With GGA-PBEsol, we obtain for a neutral Zn vacancy (14-fold site) in TiAu2Zn2 (Cmcm) (30-atom cell, from the pure elements) a formation energy of 0.69 eV.
Calculations on a neutral O interstitial (O_i) in Sr2OsO6 (P-3, no. 147) (periodic cell with 27 atoms) with B1WC yield a theoretical widest gap near the Fermi level of 1.405 eV and a theoretical gap between filled and empty levels of 1.405 eV.
Calculations on a Ru-for-Sb substitution (RuSb) in enargite-type Cu3SbS4 (on 1 of 4 sublattice sites) with PET-MAD-S 1.6 (machine-learned potential) yield a substitution energy of 0.10 eV.
Calculations on a (11-20)-oriented surface of SrHgSn (P6_3mc, no. 186) (4.9 Å thick film) with HSE03 yield an electron affinity of 2.92 eV.
With HSE, we obtain for ordered Mg0.75Hg0.25Se (Pmn2_1, no. 31) a lattice constant a of 8.507 Å, a lattice constant b of 7.368 Å and a lattice constant c of 6.919 Å.
With r2SCAN+rVV10, we obtain for a neutral missing Zn atom (VZn) (next to 3 S and 1 Se) in ordered Cd0.25Zn0.75S0.75Se0.25 (Pma2, no. 28) (32 atoms per supercell, pure elements as reference) a formation energy of 4.23 eV.
With r2SCAN+rVV10, we obtain for an Al-for-Te substitution (AlTe) (6-fold site) in Te4O9 (R-3, no. 148) (on 1 of 8 sublattice sites) a net spin moment of the cell of 0.999 μB and a largest spin moment on one atom of 0.203 μB.
With GGA-PBEsol, we obtain for La2RuAlO6 (R-3) a density of states within about 0.2 eV of the Fermi level of 0.451 states/eV per atom, a spin polarisation near the Fermi level of -85.15 %, a shear modulus (Hill average) of 60.98 GPa, a Young's modulus (Hill average) of 166.1 GPa, an elastic constant C11 of 283.9 GPa and an elastic constant C12 of 179.2 GPa.